At the r²SCAN+rVV10 level, the band of the O-H stretch of hydrogen-bonded OH bonded to Hf and Si (one mode per cell) at the reacting site before the step O-HfI3* + H2O → O-HfI2(OH)* + HI (earlier: HfI4 binds at O-H and loses I as HI) on α-cristobalite SiO2(101) with 4.9 single silanols per nm² (1.6 nm² cell) (remark: such values missed their lab check in r2SCAN+rVV10; rough for a hydrogen-bonded group) shows an anharmonic wavenumber estimated from a Morse potential of 3273 cm^-1. According to r²SCAN+rVV10, the band of the O-H stretch of hydrogen-bonded OH bonded to two Hf (one mode per cell) at the reacting site before the step O-H* + RuCp2 → O-Ru(C5H5)* + CpH on HfO2(-111) (monoclinic, hydroxylated, terminal OH 2.3/nm², bridging OH 2.3/nm²) (1.3 nm² surface cell) (remark: such values missed their lab check in r2SCAN+rVV10; rough for a hydrogen-bonded group) has an anharmonic wavenumber estimated from a Morse potential of 2834 cm^-1. At the r²SCAN+rVV10 level, the band of the N-H stretch of hydrogen-bonded NH2 bonded to Si (one mode per cell) at the reacting site before the step N-HfCl(NH2)2* + NH3 → N-Hf(NH2)3* + HCl (earlier: HfCl4 binds at N-H and loses Cl as HCl, then NH3 replaces the grafted group's Cl with NH2, releasing HCl (twice)) on β-phase Si3N4 (0001) surface with areal densities of 6.0 NH2/nm² and 6.0 NH/nm² (1.5 nm² surface cell) (remark: such values missed their lab check in r2SCAN+rVV10; rough for a hydrogen-bonded group) shows an anharmonic wavenumber estimated from a Morse potential of 3081 cm^-1. According to r²SCAN+rVV10, the band of the N-H stretch of weakly hydrogen-bonded NH bonded to Al and Hf (one mode per cell) at the reacting site after the step N-H* + Hf(NMe2)4 → N-Hf(NMe2)3* + HNMe2 on AlN(10-10), with one NH2 on each top Al and one H on each top N (0.9 nm² cell) (remark: noisy force constants; the product may have lower forms; rough for a hydrogen-bonded group) has an anharmonic wavenumber estimated from a Morse potential of 3241 cm^-1.